Calculated properties

1. reaction Rh(cod)(Cp)* → Rh(cyclo[CH2CH2CHCHCH2CHCHCH])(Cp)* + H* on Rh(211) precovered with 7.9 O per nm², 1.78 nm² cell, cod: 1,5-cyclooctadiene: r2SCAN+rVV10//rev-vdW-DF2 (remark: the same calculation in rev-vdW-DF2 missed its lab check on clean surfaces' barriers; the surface itself rearranges; the layer rearranges into a higher form than its reference, and a lower one may exist; an adsorbate's ring lies on the surface, and has nearly left its metal; the barrier may be too high, as the path starts above the reactants' lowest state; the slab's lower magnetic state isn't used) forward barrier Ea,fwd, referenced to the adsorbed reactant 1.07 eV
2. pentatungsten trisilicide (space group I4/mcm, no. 140), vacancy–N complex (V_W–N_i), vacancy on the 16k W site, in a hole beside the vacant site: DFT (PBEsol) (remark: not checked against measurements; a lower pair with a displaced host atom isn't counted) formation energy relative to the most stable N site in the extreme W-rich limit, where a native defect has zero formation energy 1.42 eV, formation energy relative to the most stable N site in the extreme Si-rich limit, where a native defect has zero formation energy 0.77 eV, relative formation energy of N (most stable site = 0) at chemical potentials midway between the two limits 0.77 eV
3. substitutional Sb on the Ru site in amorphous Ru50Zr50, mean value over the sites sampled: PBEsol on r2SCAN geometries (remark: not checked against measurements; a learned potential made the glass) E_sub with μ_Sb and μ_Ru set to the bulk elements -0.58 eV
4. CH3CHCHC(CH3)O on the Al/Cu-terminated η2-CuAl(001) surface, with a the longest and b the shortest cell axis: detailed balance with unit sticking on RPBE//rev-vdW-DF2 (remark: the same calculation in rev-vdW-DF2 missed its lab check on binding energies) log10 of the thermal desorption rate constant k_des in s⁻¹ at 200 °C 2.6, log10 of the thermal desorption rate constant k_des in s⁻¹ at 300 °C 5.5, log10 of the thermal desorption rate constant k_des in s⁻¹ at 400 °C 7.4
5. interstitial O near the interface of amorphous Al2O3 on bixbyite In2O3(001), 5.0 Å into the amorphous Al2O3 from interface 1, bonded to 2 Al + 1 O at charge 0, bonded to 3 Al at charge -2: HISS (remark: one site in one model; its depth differs with its charge; the same calculation in HSE06 missed its lab check) ε(0/-2) relative to the valence band maximum of bixbyite In2O3 2.60 eV
6. reaction Mo(N(CH3)2)* + H* → Mo* + HN(CH3)2* on Mo/Si-terminated tetragonal MoSi2(110): harmonic transition-state theory on RPBE//rev-vdW-DF2 (remark: the saddle is only one stage's, and another may be higher; DFT didn't follow the whole path) log10 of the forward rate constant in s⁻¹ at 200 °C, per site at unit coverages -0.4, log10 of the forward rate constant in s⁻¹ at 300 °C, per site at unit coverages 1.8, log10 of the forward rate constant in s⁻¹ at 400 °C, per site at unit coverages 3.3, lg(k_rev/s⁻¹) at 300 °C, site-normalised, unit coverages 9.0
7. amorphous W54Si36C10, melt-quenched, atoms at rest: PBEsol + Kubo-Greenwood (remark: the same calculation in r2SCAN missed its lab check on glasses; a learned potential made the glass) residual electrical resistivity 196 μΩ cm
8. reaction RhCl(CO)2* → RhCl(CO)* + CO* on Si-terminated MnP-type RhSi(011) (axes b < a < c) precovered with 20.2 Rh per nm², surface cell area 1.58 nm²: rev-vdW-DF2 (remark: this method missed its lab check on clean surfaces' barriers; the surface itself rearranges; an adsorbed state may be short-lived; it may split as it lands) forward barrier Ea,fwd, referenced to the adsorbed reactant 0.16 eV
9. Hf(NEtMe)4 adsorbed on bare GaAs(110), non-dissociative adsorption, θ = 0.55 nm⁻²: r2SCAN+rVV10 substrate deformation energy E_def,sub 0.59 eV, distortion energy of the adsorbate, E_dist,ads 1.19 eV, interaction energy between the deformed adsorbate and the deformed surface -3.54 eV, non-local van der Waals contribution to the adsorption energy -0.96 eV
10. MgZn7Se8 (space group F-43m, no. 216), H in an interstitial position, chemically ordered alloy, elemental reservoirs (Δμi = 0 for all species): rev-vdW-DF2 with HSE06 band edges (remark: a lower state may be missing; not checked against measurements) formation energy for EF in the middle of the band gap 1.27 eV, defect charge state q (EF at midgap) 1 e
11. reaction Cu(dmap)2* → Cu(CH3N(CH2)CH2CH(CH3)O)(dmap)* + H* on Al/Cu-terminated θ-CuAl2(101), dmap: 1-dimethylamino-2-propoxide: RPBE//rev-vdW-DF2 (remark: a bond is so stretched that an adsorbate may be little more than its pieces; it probably has a faster way to split) forward barrier Ea,fwd, referenced to the adsorbed reactant 2.42 eV
12. hydroxylated (-111) surface of monoclinic HfO2 with 2.3 terminal OH/nm² and 2.3 bridging OH/nm², band of the Hf-O stretch of OH bonded to two Hf (mixed with the antisymmetric W-F stretch of F bonded to Hf and W; antisymmetric Hf-O stretch of O bonded to three Hf and W; the lower in wavenumber of 2 such; one mode per cell) at the reacting site after the step O-H* + WF6 → O-WF5* + HF, cell area 1.3 nm²: r2SCAN+rVV10 (remark: such values missed their lab check in r2SCAN+rVV10; other bonds also changed, which the equation doesn't show; the product may have lower forms; less sure, as it couples to atoms that were held) wave number (harmonic) 440 cm^-1, ν̃_harm with H replaced by ²H 433 cm^-1
13. the reaction Ir(CH2CHCH2)3* → Ir(CH2CHCH2)2(CH2CHCH)* + H* on Ir(111) precovered with 5.0 O per nm², 1.61 nm² cell: harmonic transition-state theory on rev-vdW-DF2 (remark: this method missed its lab check on clean surfaces' barriers; the barrier may be far too high, as the top wasn't joined to the reactant; the barrier may be too low, as DFT didn't follow the whole path; no saddle, as the path falls straight to the products; may be too fast, as any rise to the separated fragments isn't counted) log10 kf(200 °C) in s⁻¹ 10.0, log10 kf(300 °C) in s⁻¹ 10.5, log10 kf(400 °C) in s⁻¹ 10.8
14. gas-phase reaction SiCl4 + PH3 → PH2SiCl3 + HCl: PBE0-D3(BJ)//ωB97X-D3(BJ) molar reaction enthalpy ΔrH at T = 298 K 56.9 kJ mol⁻¹
15. amorphous In-Ga-Zn-O (In:Ga:Zn = 2:1:2), O atom (bonded to 1 In, 1 Ga and 2 Zn; 3.60 Å from the defect) at an O vacancy holding one H (charge -1; as H on metal; the missing O was bonded to 2 In and 1 Ga; nearest metals Ga at 1.6 Å, In at 1.6 Å, In at 2.8 Å, Ga at 3.2 Å and Zn at 3.5 Å): HSE06 on r2SCAN geometries (remark: such values missed their lab check; a learned potential made the glass; it may ionize in a larger cell; metals trap two of the electrons, and in HSE06 such forms are almost never as stable as charge +1; the sign means little, as η is near 1) ¹⁷O NMR quadrupolar coupling parameter C_Q 1.88 MHz
16. gas-phase reaction Ti(OH)3Cl + H2O → Ti(OH)4 + HCl: transition-state theory with Eckart tunneling on ωB97M-V//ωB97X-D3(BJ) (remark: this method missed its lab check on rates) log10 of the high-pressure-limit rate constant (cm³ molecule⁻¹ s⁻¹) at 100 °C -17.1, log10 of the high-pressure-limit rate constant (cm³ molecule⁻¹ s⁻¹) at 200 °C -16.4, log10 of the high-pressure-limit rate constant (cm³ molecule⁻¹ s⁻¹) at 300 °C -15.9, log10 of the high-pressure-limit rate constant (cm³ molecule⁻¹ s⁻¹) at 400 °C -15.5
17. β-silicon carbide, vacancy–Sn complex (V_Si–Sn_Si), most stable configuration on the diffusion path: DFT (PBEsol) (remark: not checked against measurements) ΔV_rel (q = +1, EF = EV) -2.4 Å^3, ΔV_rel (q = +1, EF = EC) -3.1 Å^3
18. Si2H6* → SiH3SiH2* + H* on the Si-terminated NbSi2(10-12) surface with 7.8 CH3/nm² preadsorbed, surface cell area 1.53 nm²: harmonic transition-state theory on rev-vdW-DF2 (remark: this method missed its lab check on clean surfaces' barriers; the surface itself rearranges; an adsorbed state may be short-lived; it may split as it lands; the layer rearranges into a higher form than its reference, and a lower one may exist; may include a further rebuilding of the surface; only an estimate, as no saddle converged) log10 kf(200 °C) in s⁻¹ 9.2, log10 kf(300 °C) in s⁻¹ 9.4, log10 kf(400 °C) in s⁻¹ 9.6
19. bixbyite yttrium oxide, F–F complex (F_O–F_O), charge +1, spin 1/2, about C1 symmetry, nucleus: O with 4 Y at 2.19 to 2.33 Å, 2.19 Å from the atom with the most spin: HSE06 hybrid DFT (remark: this charge is never the stable one) ¹⁷O principal hyperfine coupling constant (smallest in magnitude) -11.7 MHz, intermediate-magnitude principal value of the ¹⁷O hyperfine tensor -11.9 MHz, ¹⁷O principal hyperfine coupling constant (largest in magnitude) -18.4 MHz, core-polarization contribution to the ¹⁷O isotropic hyperfine coupling constant 1.28 MHz
20. gas-phase oxidative addition CuCp + SiH2Cl2 → Cu(SiH2Cl)CpCl: PW6B95-D3(BJ)//ωB97X-D3(BJ) (remark: the same calculation in ωB97M-V missed its lab check on activation energies) enthalpy of activation at 298 K (singlet pathway, from separated reactants) -46.0 kJ mol⁻¹
21. lone Ta atom adsorbed on Cu(110) with both in-plane lattice constants expanded by 3%: r2SCAN+rVV10 (remark: this method missed its lab check on metal adatoms; one such structure, met by chance) adsorption energy from the isolated gas-phase atom, surface-incorporated or rearranged configuration -6.356 eV
22. GaN(0001) surface with spectator H adatoms away from the reaction site, reaction H2O(g) + CH3* → OH* + CH4(g) (exchange with a surface group; the molecule's H atom bonds to the surface group's C atom, and the rest of the molecule stays on the surface) at a surface Ga atom, three out of four top-layer atoms carry H, as does an Ga next to the site, 1.05 nm² simulation cell: r2SCAN+rVV10 zero-point vibrational energy (ZPVE) correction to the barrier height, measured from the adsorbed state -0.14 eV, ZPE correction to the apparent activation barrier, measured from the separated reactants -0.02 eV, zero-point vibrational contribution to ΔE_ads in the pre-reaction state 0.11 eV, difference in zero-point energy between the separated products and the separated reactants (products minus reactants) 0.02 eV
23. amorphous In-Ga oxide (In:Ga = 1:2), In atom (bonded to 6 O; 3.87 Å from the defect) at an O vacancy (charge +2; the missing O was bonded to 3 In and 1 Ga; nearest metals Ga at 2.3 Å, In at 2.3 Å, In at 2.4 Å, In at 2.7 Å and Ga at 2.9 Å): HSE06 on r2SCAN geometries (remark: such values missed their lab check, which had only other elements; a learned potential made the glass) C_Q (e²qQ/h) of ¹¹⁵In -222 MHz
24. Sr/Nb co-substituted Pca2₁ HfO2 (Sr on 6.25% of cation sites, Nb on 12.5% of cation sites), fully relaxed, one Hf26Nb4Sr2O64 SQS, lowest unconstrained polarization switching pathway found for 32 f.u.: r2SCAN+rVV10 (remark: not checked against measurements) polarisation switching barrier 30.2 meV per formula unit
25. gaseous Sb(NMe2), name: (dimethylamido)antimony: G0W0@ωB97X-D3(BJ)//ωB97X-D3(BJ) (remark: not checked against measurements; a ground state's spin is unsure) EB of occupied level 13 (numbered from the HOMO, degenerate levels grouped) 16.8 eV, EB of occupied level 14 (numbered from the HOMO, degenerate levels grouped) 17.4 eV, EB of occupied level 15 (numbered from the HOMO, degenerate levels grouped) 20.5 eV, EB of occupied level 16 (numbered from the HOMO, degenerate levels grouped) 23.1 eV, EB of occupied level 17 (numbered from the HOMO, degenerate levels grouped) 27.6 eV
26. amorphous InZnO_x (In/Zn = 1/2), Zn atom (bonded to 4 O; 3.86 Å from the defect) at an O vacancy (charge +2; the missing O was bonded to 1 In and 3 Zn; nearest metals Zn at 2.5 Å, In at 2.8 Å, Zn at 2.9 Å, Zn at 3.0 Å and Zn at 3.1 Å): LAK on r2SCAN geometries (remark: such values missed their lab check; a learned potential made the glass) zinc-67 quadrupolar coupling C_Q 21.5 MHz
27. amorphous In-Ga-Zn oxide (In:Ga:Zn = 2:3:1), Zn atom (bonded to 5 O at 1.95 to 2.42 Å), defect-free, quenched sample 7: r2SCAN with semicore states (remark: such values missed their lab check; a learned potential made the glass) zinc-67 quadrupolar coupling C_Q -21.0 MHz
28. the reaction Ru(Me-amd)2(CO)2(g) + 2/5 (CH3)3CNH2(g) → Ru(s) + 16/5 CH3NHCHCH2(g) + 2 CO(g) + 3/5 N2(g), Me-amd: N,N'-dimethylacetamidinate: r2SCAN+rVV10//rev-vdW-DF2 (remark: this method missed its lab check, putting depositions too far uphill) free energy of reaction, ΔGr, at 300 °C and a partial pressure of 1 bar for each gas 0.12 eV
29. gas-phase protolysis Ni(acac)2 + CH3CH(CH3)OH → Ni(CH3CH(CH3)O)(acac) + Hacac, Hacac: acetylacetone (enol), acac: acetylacetonate: collision-limit rate theory on ωB97M-V//ωB97X-D3(BJ) (remark: this method missed its lab check on rates; no saddle was found, and the real rate may be far lower; a ground state's spin is unsure) common logarithm of an upper bound on the second-order rate coefficient in cm³ molecule⁻¹ s⁻¹ at 100 °C in the infinite-pressure limit -23.5, common logarithm of an upper bound on the second-order rate coefficient in cm³ molecule⁻¹ s⁻¹ at 200 °C in the infinite-pressure limit -20.4, common logarithm of an upper bound on the second-order rate coefficient in cm³ molecule⁻¹ s⁻¹ at 300 °C in the infinite-pressure limit -18.4, common logarithm of an upper bound on the second-order rate coefficient in cm³ molecule⁻¹ s⁻¹ at 400 °C in the infinite-pressure limit -17.0
30. aqueous [WO2(C2H4NO2)(OH)2]⁻, distorted octahedral, singlet, ligand bound by 1 O on N and 1 carbonyl O, protonated at amide N; ligand, in any protonation state: acetohydroxamate: B3LYP-D4/C-PCM with no outer waters bond length from W to the ligand's O on N 2.139 Å, W–O_carbonyl distance to the ligand 2.300 Å, W–O_oxo distance 1.751 Å, W–O distance to the hydroxido ligand 1.980 Å
31. α-cristobalite SiO2(101) with 4.9 single silanols per nm², band of the Si-O stretch of OH bonded to Si (mixed with the bend of OH bonded to Si; motion of the slab's own bonds; the lower in wavenumber of 2 such; 2 modes per cell) at the reacting site before the step O-SiMe3* + SiH2Cl2 → O-SiH2Cl* + SiMe3Cl (earlier: SiMe3(NMe2) binds at O-H and loses NMe2 as HNMe2), 1.6 nm² cell: rev-vdW-DF2 (remark: such values missed their lab check in r2SCAN+rVV10) mean harmonic wavenumber weighted by IR intensity 876 cm^-1
32. amorphous GaZnO_x (Ga/Zn = 1/1), O atom (neighbours Ga at 1.81 Å (which has 4 O), Ga at 1.81 Å (4 O), Zn at 2.07 Å (4 O); 3.29 Å from the defect) at an O vacancy (charge +2; the missing O was bonded to 2 Ga and 1 Zn; nearest metals Ga at 1.6 Å, Ga at 2.0 Å, Zn at 2.0 Å, Zn at 3.0 Å and Zn at 3.4 Å), broadening = 1 eV, energy calibrated to expt. ZnO peak: LAK with a full core hole on r2SCAN geometries (remark: such values missed their lab check; a learned potential made the glass; includes a lasting rearrangement of the glass) O K-edge absorption onset at a cross section of 0.25 Mb 532.52 eV, spectral centroid Ec of the oxygen K-edge absorption in the range 528 to 548 eV 538.98 eV, O K-edge NEXAFS peak position (1st of 2) 536.7 eV, photon energy of O K-edge absorption peak 2 of 2 546.2 eV